Q: What does PBE0 give for Mg_Hf-Mg_Hf in ferroelectric orthorhombic HfO2 (remark: Mg_Hf–Mg_Hf(-4) may not be converged)?
A: The binding energy of the complex for (Mg_Hf-Mg_Hf)′′′′ formed from Mg_Hf′′ + Mg_Hf′′ (energy released on pairing) is -0.67 eV.